Computed values

Sc₅PSe₄ (I4/m, No. 87), Br incorporated on the Se sublattice, 1 out of 12
functional: LDA
density of states within about 0.4 eV of the Fermi level: 0.528 states/eV per atom

Mo₃TaSe₈ (Imm2, No. 44), Bi incorporated on the Mo sublattice (site 2 of 2), 1 out of 6
functional: HSE06+D3(BJ)
remark: doubtful: it includes the strain energy of another functional's geometry
substitution energy: 5.31 eV